First-principles data

At the HSE06 ΔSCF on r2SCAN+rVV10 geometries level, a surface O atom (bonded to 2 H and 2 La; donating 2 H bonds to O; 0.2 Å above the adsorbate-free surface's top heavy atom) beside reacted SiH2I2 (split into H2ISi (on O) and I (on La)) on hexagonal La2O3(0001) hydroxylated to 10.0 OH groups/nm² (surface concentration Γ = 0.83 nm⁻²) (remark: its lab check passed, but had no case like this; one of several forms of this termination; the surface is metastable, as it has a lower form; the substrate's O line converged slowly; other products may be lower; a little less sure, as it converged slowly) shows an O 1s relative binding energy (substrate line set to zero) of 4.15 eV.
According to LAK ΔSCF on r2SCAN geometries, a hydroxyl's O at interstitial H (charge -1; with two electrons trapped on metals) in a-In–Ga–Zn–O with cation ratio In:Ga:Zn = 2:3:1 (remark: a learned potential made the glass; without the cell's charged background, about 0.2 eV higher per unit of positive charge; some sites may ionize in a larger cell; some sites aren't minima in HSE06; some sites include a lasting rearrangement of the glass; most sites are probably less stable than at charge +1) has a mean shift in O 1s core-electron binding energy (ΔCEBE) across the 3 sites whose first coordination shell is 3 In, measured from the O average in the defect-free film of 0.97 eV, an O 1s XPS binding energy shift from the oxygen average of the defect-free film, mean of the 7 sites coordinated to 1 In and 1 Ga of 0.75 eV and an O 1s XPS binding energy shift from the oxygen average of the defect-free film, mean of the 3 sites coordinated to 1 In and 1 Zn of 0.72 eV.
According to LAK ΔSCF on r2SCAN geometries, an O atom (neighbours Zn at 1.93 Å (which has 4 O), In at 2.05 Å (5 O), In at 2.13 Å (6 O); 3.23 Å from the defect) at an O vacancy (charge +2; the missing O was bonded to 3 Zn; nearest metals Zn at 2.1 Å, Zn at 2.2 Å, Zn at 2.8 Å, Zn at 2.8 Å and Zn at 3.2 Å) in a-In-Zn-O (cation ratio In:Zn = 1:2) (remark: not checked against measurements; a learned potential made the glass; without the cell's charged background, about 0.2 eV higher per unit of positive charge) has an EB(O 1s) − ⟨EB(O 1s, defect-free film)⟩ of -0.89 eV.
At the r2SCAN ΔSCF level, an O atom (neighbours Ga at 1.83 Å (which has 4 O), Ga at 1.89 Å (4 O), Ga at 2.14 Å (5 O); 1.45 Å from the defect) at an O vacancy (charge +2; the missing O was bonded to 1 In and 2 Ga; nearest metals Ga at 1.7 Å, Ga at 2.3 Å, In at 2.5 Å, Ga at 3.0 Å and Ga at 3.2 Å) in a-In-Ga-O (cation ratio In:Ga = 1:5) (remark: not checked against measurements; a learned potential made the glass; without the cell's charged background, about 0.2 eV higher per unit of positive charge) shows an EB(O 1s) − ⟨EB(O 1s, defect-free film)⟩ of 0.03 eV.
According to PBEsol ΔSCF on r2SCAN geometries, La on Sr's site next to a vacancy of Ti in tetragonal SrTiO3 (I4/mcm) (charge -3, atom: O with 1 Ti at 1.80 Å, 1 La at 2.51 Å and 3 Sr at 2.52 to 2.84 Å, 2.1 Å from the defect) (remark: such values missed their lab check) has an oxygen 1s core-electron binding energy minus its value at the same site in the defect-free lattice of -0.41 eV and an O 1s BE shift referenced to the mean over O sites in the pristine host of -0.42 eV.
At the PBEsol ΔSCF on HSE06 geometries level, an O atom (bonded to 4 Hf at 2.12 to 2.31 Å; 2.5 Å from the defect's centre; 5.2 Å into the monoclinic HfO2 from the interface) at an O vacancy (charge 0; 5.9 Å into the monoclinic HfO2 from the interface) in a stack of monoclinic HfO2(001) on amorphous SiO2 (remark: atoms' shifts narrowly missed their lab check; one small model of the interface) shows an EB(O 1s, with defect) − EB(O 1s, same atom without defect) of 0.09 eV, an initial-state O 1s binding energy shift relative to the same atom in the defect-free structure of 0.19 eV and a contribution of final-state screening to the oxygen 1s XPS shift compared with the same atom without the defect of -0.10 eV.
According to r2SCAN ΔSCF, Hf on Zr's site next to interstitial H in monoclinic ZrO2 (P21/c) (charge +1, atom: O with 1 H at 0.98 Å, 1 Hf at 2.18 Å, 2 Zr at 2.22 to 2.31 Å and 1 O at 2.60 Å, 1.0 Å from the defect) (remark: such values missed their lab check) has an oxygen 1s core-electron binding energy minus its value at the same site in the defect-free lattice of 2.45 eV, an O 1s BE shift referenced to the mean over O sites in the pristine host of 2.23 eV, an initial-state contribution to the O 1s core-level shift relative to the same site in the perfect crystal of 1.64 eV and a core-hole screening component of the oxygen 1s XPS chemical shift vs. the same crystallographic site in the defect-free crystal of 0.81 eV.
At the LAK ΔSCF on r2SCAN geometries level, an O atom (neighbours Ga at 1.86 Å (which has 4 O), Zn at 1.94 Å (4 O), Zn at 2.01 Å (4 O), In at 2.32 Å (6 O)) in a-In–Ga–Zn–O with cation ratio In:Ga:Zn = 1:1:2 (defect-free, melt-quenched sample 7) (remark: not checked against measurements; a learned potential made the glass) shows an EB(O 1s) − ⟨EB(O 1s, defect-free film)⟩ of 0.40 eV.
According to LAK ΔSCF on r2SCAN geometries, a hydroxyl's O at interstitial H (charge -1; with two electrons trapped on metals) in a-In-Ga-O (cation ratio In:Ga = 3:1) (remark: a learned potential made the glass; without the cell's charged background, about 0.2 eV higher per unit of positive charge; most sites may ionize in a larger cell; some sites aren't minima in HSE06; some sites include a lasting rearrangement of the glass; most sites are probably less stable than at charge +1) has a site-averaged O 1s CLS (32 sites, site BE minus mean O BE in the defect-free film) of 1.10 eV, an O 1s binding energy minus its mean over O atoms in the defect-free film, lowest of 32 sites of 0.40 eV, an O 1s core-level binding energy shift relative to the O average in the defect-free film (maximum over 32 sites) of 2.09 eV, a mean shift in O 1s core-electron binding energy (ΔCEBE) across the 13 sites whose first coordination shell is 2 In, measured from the O average in the defect-free film of 1.03 eV, an O 1s XPS binding energy shift from the oxygen average of the defect-free film, mean of the 5 sites coordinated to 2 In and 1 Ga of 1.39 eV and a mean shift in O 1s core-electron binding energy (ΔCEBE) across the 9 sites whose first coordination shell is 3 In, measured from the O average in the defect-free film of 1.07 eV.
At the r2SCAN ΔSCF level, the Hf_Si-Li_i associate in alpha-quartz silicon dioxide (charge +1, atom: O with 1 Si at 1.63 Å, 1 Hf at 1.97 Å and 1 Li at 1.98 Å, 2.0 Å from the defect) (remark: such values missed their lab check) shows an O 1s core-level shift relative to the perfect crystal of 0.56 eV, an initial-state contribution to the O 1s core-level shift relative to the perfect crystal of 1.10 eV and a core-hole screening component of the oxygen 1s XPS chemical shift vs. the defect-free crystal of -0.54 eV.
According to r2SCAN ΔSCF, an O atom (neighbours Zn at 2.09 Å (which has 4 O), In at 2.10 Å (7 O), In at 2.13 Å (5 O), In at 2.14 Å (6 O); 3.76 Å from the defect) at interstitial H (charge -1; as H on metal; nearest metals Zn at 1.7 Å, Zn at 1.8 Å, Ga at 3.1 Å, Zn at 3.1 Å and Ga at 3.2 Å) in a-In–Ga–Zn–O with cation ratio In:Ga:Zn = 3:2:1 (remark: not checked against measurements; a learned potential made the glass; usually not the lowest form at this charge; without the cell's charged background, about 0.2 eV higher per unit of positive charge) has an EB(O 1s) − ⟨EB(O 1s, defect-free film)⟩ of -0.78 eV.
According to r2SCAN ΔSCF, an O atom (neighbours Zn at 1.95 Å (which has 3 O), In at 2.08 Å (5 O), In at 2.11 Å (6 O), In at 2.34 Å (6 O); 2.98 Å from the defect) at interstitial H (charge -1; as H on metal; nearest metals Zn at 1.7 Å, In at 2.2 Å, In at 2.4 Å, Zn at 3.1 Å and In at 3.1 Å) in a-In-Zn-O (cation ratio In:Zn = 5:1) (remark: not checked against measurements; a learned potential made the glass; usually not the lowest form at this charge; includes a lasting rearrangement of the glass; without the cell's charged background, about 0.2 eV higher per unit of positive charge) has an EB(O 1s) − ⟨EB(O 1s, defect-free film)⟩ of 0.41 eV.